{"compound": "orthorhombic MnFe3Pt2Pd2", "space_group": "No. 47", "method": "PET-OMat-S (machine-learned potential)", "polycrystalline shear modulus in the Voigt-Reuss-Hill approximation [GPa]": 53.55, "Young's modulus (Voigt–Reuss–Hill average) [GPa]": 139.8, "polycrystalline Poisson's ratio ν (Hill average)": 0.305, "longitudinal wave velocity of the polycrystalline aggregate [km/s]": 3.961, "shear sound speed (polycrystalline) [km/s]": 2.097, "Debye temperature derived from elastic moduli [K]": 289.1}
{"compound": "cubic LiPbH3", "space_group": "No. 221", "system": "cell parameters taken from LiBaH3", "method": "PET-MAD-S 1.6 (machine-learned potential)", "polycrystalline shear modulus in the Voigt-Reuss-Hill approximation [GPa]": 18.34, "Young's modulus (Voigt–Reuss–Hill average) [GPa]": 43.48, "elastic modulus C11 [GPa]": 52.99, "elastic modulus C12 [GPa]": 8.05, "elastic modulus C44 [GPa]": 16.01, "polycrystalline Poisson's ratio ν (Hill average)": 0.185}
{"compound": "monoclinic ordered CoPtGe0.5Si1.5", "space_group": "No. 6", "method": "SevenNet-l3i5 (machine-learned potential)", "polycrystalline shear modulus in the Voigt-Reuss-Hill approximation [GPa]": 46.71, "Young's modulus (Voigt–Reuss–Hill average) [GPa]": 128.0}
{"compound": "Ta3NbC4", "space_group": "Pm-3m", "method": "PET-OMat-S (machine-learned potential)", "polycrystalline shear modulus in the Voigt-Reuss-Hill approximation [GPa]": 173.8, "Young's modulus (Voigt–Reuss–Hill average) [GPa]": 439.5, "elastic modulus C11 [GPa]": 643.0, "elastic modulus C12 [GPa]": 144.9, "elastic modulus C44 [GPa]": 136.1, "polycrystalline Poisson's ratio ν (Hill average)": 0.264}
{"compound": "monoclinic InAg7O4", "space_group": "No. 12", "method": "MACE-MPA-0 (machine-learned potential)", "polycrystalline shear modulus in the Voigt-Reuss-Hill approximation [GPa]": 1.57, "Young's modulus (Voigt–Reuss–Hill average) [GPa]": 4.65, "polycrystalline Poisson's ratio ν (Hill average)": 0.481, "longitudinal wave velocity of the polycrystalline aggregate [km/s]": 2.528, "shear sound speed (polycrystalline) [km/s]": 0.481, "Debye temperature derived from elastic moduli [K]": 61.32}
{"compound": "tetragonal NbBi", "space_group": "No. 109", "method": "DFT-LDA", "remark": "doubtful", "polycrystalline shear modulus in the Voigt-Reuss-Hill approximation [GPa]": 46.97, "Young's modulus (Voigt–Reuss–Hill average) [GPa]": 125.4, "elastic modulus C11 [GPa]": 177.0, "elastic modulus C12 [GPa]": 143.1, "elastic modulus C13 [GPa]": 89.51, "elastic modulus C33 [GPa]": 157.1}
{"compound": "cubic ZrO2", "space_group": "Fm-3m", "method": "DFT (PBE)", "polycrystalline shear modulus in the Voigt-Reuss-Hill approximation [GPa]": 106.6, "Young's modulus (Voigt–Reuss–Hill average) [GPa]": 278.3, "elastic modulus C11 [GPa]": 529.1, "elastic modulus C12 [GPa]": 92.42, "elastic modulus C44 [GPa]": 63.02, "measured": "Young's modulus = 200 GPa (cubic, ceramic, 293 K), C11 = 410 GPa (cubic, single crystal, Y2O3-stabilised, 4-20 wt% Y2O3), C12 = 110 GPa (cubic, single crystal), C44 = 60 GPa (cubic, single crystal, Y2O3-stabilised, 4-20 wt% Y2O3); ZrO2 (monoclinic, P21/c): shear modulus = 97 GPa (polycrystal, extrapolated to zero porosity)"}
{"compound": "trigonal ordered In0.5Al0.5P0.5Sb0.5", "space_group": "No. 156", "method": "PET-MAD-S 1.6 (machine-learned potential)", "polycrystalline shear modulus in the Voigt-Reuss-Hill approximation [GPa]": 28.05, "Young's modulus (Voigt–Reuss–Hill average) [GPa]": 72.28, "elastic modulus C11 [GPa]": 97.48, "elastic modulus C12 [GPa]": 41.23, "elastic modulus C13 [GPa]": 28.73, "elastic modulus C33 [GPa]": 120.4}